First-principles data

## In5P2As2Sb [I-4m2, no. 119]
DFT (PBEsol) results
volume: 28.2 Å³ per atom

## RuCo2PdSi8 [Pmmm, no. 47], at 8 GPa
r2SCAN meta-GGA results
volume: 13.2 Å³ per atom

## Pb2SeTe [R-3m]
PET-OMat-S (machine-learned potential) results
volume: 32.6 Å³ per atom

## Zr5HfCN5 [P3m1, no. 156]
PET-OMat-S (machine-learned potential) results
volume: 12.2 Å³ per atom